Calculated properties

formula, space group, case, functional, remark, isotropic ¹⁷⁷Hf hyperfine coupling a [MHz], axial ¹⁷⁷Hf hyperfine coupling b (A∥ = a + 2b) [MHz]
HfO2, Pca21, "vacancy of O next to a vacancy of O, charge -1, spin 1/2, on the O site with 4 Hf at a mean 2.18 Å and the O site with 4 Hf at a mean 2.18 Å, about C1 symmetry, nucleus: Hf with 6 O at 2.03 to 2.20 Å, 3.32 Å from the atom with the most spin", DD-PBE0 on HSE06 geometries, "hardly checked against measurements for such a metal; this charge is never the stable one; the electron may be partly the host's own; the orbital term is left out, and may be large; the isotropic part lacks core polarization", 17.2, 2.00